- reaction AlH(acac)* → AlH* + acac* on Al-terminated θ-CuAl2(001), acac: acetylacetonate: r2SCAN+rVV10//rev-vdW-DF2 (remark: this method puts whole depositions too far uphill; the surface itself rearranges) ΔEr (each adsorbed species calculated separately) 0.28 eV
- a 3-atom Ni cluster on Ru(0001), with a full layer of H in fcc hollows, lowest form found, including any reaction with the surface: r2SCAN+rVV10 (remark: this method missed its lab check; it reacts with the surface, and a lower structure may well be missing) −E_form per atom of the adsorbed cluster, relative to isolated adatoms (positive = stable) 0.85 eV, E_form per atom (vs. bulk metal) 0.72 eV, Eb/n relative to isolated gas-phase atoms (positive = bound) 4.13 eV
- carbon-doped GaAs (F-43m) with a dopant concentration of 6.9×10²⁰ atoms/cm³ (3.12% of the arsenic replaced), neutral dopant in a -43m configuration, repeated periodically, cell clamped at the dopant-free r2SCAN lattice: r2SCAN (remark: not checked against measurements) mean NN distance dNN of C 2.055 Å, deviation of the carbon position from the ideal site 0.00 Å, average nearest-neighbor distance of the replaced atom in the undoped crystal 2.454 Å
- gas-phase dissociative ionization e⁻ + Si(SiMe3)Cl3 → SiCl3⁺ + SiMe3 + 2 e⁻: PBE0-D3(BJ)//ωB97X-D3(BJ) (remark: not checked against measurements) thermodynamic threshold energy at 0 K 11.42 eV